Computed values

| compound | space group | functional | remark | piezoelectric coefficient d31 [pC/N] | piezoelectric coefficient d32 [pC/N] | piezoelectric coefficient d33 [pC/N] | piezoelectric coefficient d35 [pC/N] |
|---|---|---|---|---|---|---|---|
| InAl7N8 | Cm, #8 | r²SCAN | signs depend on the cell's orientation | 0.0 | 0.6 | -0.5 | -3.1 |